Computed values

1. Tl2PbZrSe4 (C2/c), Sc-on-Zr substitution (Sc_{Zr}), substitution level 1/4: r2SCAN meta-GGA energy of substitution 0.15 eV
2. Ti3AlC (Cmcm), Si-on-C substitution (Si_{C}), substitution level 1/6: r2SCAN meta-GGA energy of substitution 2.75 eV
3. TaIr5Al4 (P4/mmm), Nb-on-Ta substitution (Nb_{Ta}), substitution level 1/4: r2SCAN+D3(BJ) energy of substitution 0.04 eV
4. AcFBrI, Cl-on-F substitution (Cl_{F}) in a sheet, substitution level 1/9: r2SCAN+rVV10 (remark: doubtful: it includes the strain energy of another functional's geometry) energy of substitution 3.23 eV
5. D024 TiPt3 (P6_3/mmc), Zn-on-Pt substitution (Zn_{Pt}) (site 2 of 2), substitution level 1/24: mBEEF (remark: doubtful: it includes the strain energy of another functional's geometry) energy of substitution 0.52 eV
6. Si5C (P-4m2), Ge substituting for C, 1 in 8: r2SCAN meta-GGA energy of substitution -0.46 eV
7. RhSn2 (I4/mcm), Zr-on-Rh substitution (Zr_{Rh}), substitution level 1/8: DFT (PBEsol) (remark: doubtful) energy of substitution 0.64 eV
8. beta-MoSi2 (P6_222), C-on-Si substitution (C_{Si}), substitution level 1/18: DFT-LDA (remark: doubtful: it includes the strain energy of another functional's geometry) energy of substitution 3.95 eV